At the HSE06 + spin-orbit coupling level, valence-band holes in stage-1 rubidium graphite shows a thermopower at 300 K for a doping level of 1e+18 cm⁻³ of -5 μV/K, a thermopower at 300 K for a doping level of 1e+19 cm⁻³ of -5 μV/K, a thermopower at 300 K for a doping level of 1e+20 cm⁻³ of -5 μV/K and a thermopower at 300 K for a doping level of 1e+21 cm⁻³ of -5 μV/K.
At the r²SCAN + spin-orbit coupling level, electrons in SnPO3F [P21/c] shows a thermopower at 300 K for a doping level of 1e+18 cm⁻³ of -443 μV/K, a thermopower at 300 K for a doping level of 1e+19 cm⁻³ of -250 μV/K, a thermopower at 300 K for a doping level of 1e+20 cm⁻³ of -91 μV/K and a thermopower at 300 K for a doping level of 1e+21 cm⁻³ of -22 μV/K.